Simulation summary

monoclinic HfO2 (P21/c), interstitial B, charge +3, atom: Hf with 7 O at 2.02 to 2.28 Å and 1 B at 2.36 Å, 2.4 Å from the defect
functional: HSE06 ΔSCF on r²SCAN geometries
remark: such values missed their lab check, which had only other elements; the frozen core may make Hf's shifts 10 to 20% too large
change in hafnium 4f binding energy from its perfect-crystal value: 1.00 eV

monoclinic HfO2(010) between TiN(001) electrodes with 3.7 more O per nm², Hf atom (bonded to 6 O at 1.98 to 2.29 Å; bonded to the added O; 3.0 Å into the monoclinic HfO2(010) from the electrode's outer plane) at interstitial O (2.0 Å into the monoclinic HfO2(010) from the electrode's outer plane) in a stack
functional: PBEsol ΔSCF on r²SCAN geometries
remark: atoms' shifts narrowly missed their lab check; one small model of the interface; includes a wider rearrangement of the stack; the shift's zero is unsure by a few tenths of an eV; the frozen core made Hf's shifts 21% too large in test molecules
binding-energy shift of the Hf 4f photoelectron line from its mean position in defect-free m-HfO2(010) at 3–5.5 Å from the metal: -0.32 eV
initial-state binding-energy shift ΔE_init of Hf 4f w.r.t. the site average in pristine m-HfO2(010) at a distance of 3 to 5.5 Å from the metal: -0.16 eV
Hf 4f core-level shift due to final-state effects, taking as reference the mean line 3 to 5.5 Å from the metal in the defect-free monoclinic HfO2(010) film: -0.16 eV

bilayer of a-HfO2 on top of a-SiO2, Hf atom (bonded to 6 O at 2.06 to 2.29 Å; 0.0 Å from the defect's centre; 2.0 Å into the amorphous HfO2 from the interface) at a regular Hf atom (as a self-trapping site) (charge -1; spin moment 1 μB; 2.0 Å into the amorphous HfO2 from the interface) in a stack
functional: r²SCAN ΔSCF on HSE06 geometries
remark: atoms' shifts narrowly missed their lab check; one small model of the interface; the mean of any spin-split line; includes a wider rearrangement of the stack; the frozen core made Hf's shifts 21% too large in test molecules
Hf 4f chemical shift from the average binding energy in the bulk-like region of the amorphous HfO2 in the absence of the defect: -0.95 eV

monoclinic HfZrO4 (hafnium zirconate) (Pc), O vacancy neighboring H at an interstitial site, polar orthorhombic phase, Hf and Zr in alternate (001) planes, charge -1, on the O site with 2 Hf at 2.13 to 2.25 Å and 2 Zr at 2.13 to 2.26 Å, atom: Hf with 1 H at 1.98 Å and 6 O at 2.06 to 2.23 Å, 2.0 Å from the defect
functional: r²SCAN ΔSCF
remark: such values missed their lab check, which had only other elements; the frozen core may make Hf's shifts 10 to 20% too large
change in hafnium 4f binding energy from its perfect-crystal value: -0.69 eV
initial-state Hf 4f binding-energy shift with respect to the pristine crystal: -0.36 eV
core-hole screening component of the hafnium 4f XPS chemical shift vs. the defect-free crystal: -0.33 eV

alpha-quartz silicon(IV) oxide, F atom occupying an O lattice site neighboring a Hf atom occupying a Si lattice site, charge -1, atom: Hf with 3 O at 1.95 to 2.00 Å and 1 F at 1.97 Å, part of the defect
functional: PBEsol ΔSCF on r²SCAN geometries
remark: such values missed their lab check, which had only other elements; the frozen core may make Hf's shifts 10 to 20% too large
Hf 4f BE shift referenced to the hafnium-on-silicon defect with charge 0: -1.49 eV

amorphous HfO2 on amorphous Al2O3, Hf atom (bonded to 6 O at 2.00 to 2.44 Å and 1 Hf at 3.60 Å; 1.9 Å from the defect's centre; 3.7 Å into the amorphous HfO2 from the interface) at an O vacancy (charge 0; 4.1 Å into the amorphous HfO2 from the interface) in a stack
functional: HSE06 ΔSCF
remark: atoms' shifts narrowly missed their lab check; one small model of the interface; the frozen core made Hf's shifts 21% too large in test molecules
Hf 4f binding energy shift with respect to the same atom without the defect: -0.88 eV

amorphous SiO2 with an orthorhombic Hf0.5Zr0.5O2(100) overlayer, Hf atom (bonded to 7 O at 2.04 to 2.29 Å; 2.5 Å from the defect's centre; 1.4 Å into the orthorhombic Hf0.5Zr0.5O2 from the interface) at an O vacancy (charge +2; 0.7 Å into the amorphous SiO2 from the interface) in a stack
functional: r²SCAN ΔSCF on HSE06 geometries
remark: atoms' shifts narrowly missed their lab check; one small model of the interface; the alloy is an ordered stand-in; atoms move off their sites; the frozen core made Hf's shifts 21% too large in test molecules
Hf 4f binding energy shift with respect to the same atom without the defect: 0.29 eV

a-HfO2 on monolayer MoS2, Hf atom (bonded to 6 O at 1.99 to 2.27 Å; 2.6 Å from the defect's centre; 5.1 Å into the amorphous HfO2 from the interface) at interstitial H (charge +1; 5.9 Å into the amorphous HfO2 from the interface) in a stack
functional: PBEsol ΔSCF on HSE06+D3(BJ) geometries
remark: atoms' shifts narrowly missed their lab check; one small model of the interface; the frozen core made Hf's shifts 21% too large in test molecules
Hf 4f chemical shift from the average binding energy in the bulk-like region of the amorphous HfO2 in the absence of the defect: 0.18 eV
Hf 4f ΔBE (initial-state part, ref. mean BE inside a-HfO2 without the defect): 0.13 eV
final-state contribution to the Hf 4f core-level shift relative to the mean line inside defect-free amorphous HfO2: 0.05 eV

bilayer of a-HfO2 on top of a-InGaZn4O7, Hf atom (bonded to 8 O at 2.05 to 2.49 Å; 5.9 Å into the amorphous HfO2 from the interface) in a stack
functional: r²SCAN ΔSCF on HSE06 geometries
remark: atoms' shifts narrowly missed their lab check; one small model of the interface; the frozen core made Hf's shifts 21% too large in test molecules
ΔBE(Hf 4f) vs. the amorphous HfO2 interior mean: -0.29 eV

orthorhombic Hf0.5Zr0.5O2 capacitor with W(001) electrodes and 6.0 excess oxygen atoms per nm², Hf atom (bonded to 7 O at 2.09 to 2.27 Å; 2.3 Å from the defect's centre; 2.8 Å into the orthorhombic Hf0.5Zr0.5O2 from the electrode's outer plane that the polarization points away from) at an O vacancy (3.9 Å into the orthorhombic Hf0.5Zr0.5O2 from the electrode's outer plane that the polarization points away from) in a stack
functional: PBEsol ΔSCF on r²SCAN geometries
remark: atoms' shifts narrowly missed their lab check; one small model of the interface; the stack has a lower, rebuilt form; includes a wider rearrangement of the stack; a final state screened by an electron from the metal, up to 1 eV under the poorly screened one; the frozen core made Hf's shifts 21% too large in test molecules
Hf 4f binding energy shift with respect to the same atom without the defect: -0.05 eV
contribution of initial-state effects to the hafnium 4f XPS shift compared with the same atom without the defect: 0.23 eV
Hf 4f chemical shift due to final-state effects, relative to the same atom in the defect-free system: -0.28 eV

pair of Pt(111) electrodes separated by amorphous HfO2, Hf atom (bonded to 7 O at 2.06 to 2.27 Å; 5.5 Å into the amorphous HfO2 from the electrode's outer plane) in a stack
functional: LAK ΔSCF on r²SCAN geometries
remark: atoms' shifts narrowly missed their lab check; one small model of the interface; the stack has a lower, rebuilt form; the shift's zero is unsure by a few tenths of an eV; the frozen core made Hf's shifts 21% too large in test molecules
ΔBE(Hf 4f) vs. the mean in amorphous HfO2 at 3–5.5 Å from the metal: -0.21 eV

HfO2/Si(001) interface, Hf atom (bonded to 8 O at 2.00 to 2.73 Å; 2.8 Å from the defect's centre; 2.9 Å into the amorphous HfO2 from the interface) at interstitial H (charge +1; 2.2 Å into the amorphous HfO2 from the interface) in a stack
functional: r²SCAN ΔSCF on HSE06 geometries
remark: atoms' shifts narrowly missed their lab check; one small model of the interface; a final state kept from drawing electrons into an empty level; the frozen core made Hf's shifts 21% too large in test molecules
Hf 4f binding energy shift with respect to the same atom without the defect: 0.56 eV